Computed values

Within DFT (PBEsol), a sheet of Nb3Se2 (remark: doubtful) is found to have a density of states within about 0.4 eV of the Fermi energy of 0.434 states/eV per atom. Cd substituting for Ag (Cd$_\text{Ag}$) (site 2 of 3) in tetragonal intermetallic Pt$_3$Ag$_5$ (space group No. 123) (site fraction 1/20) was studied in r²SCAN+SOC (remark: doubtful), where its density of states within about 0.4 eV of the Fermi energy equals 0.648 states/eV per atom.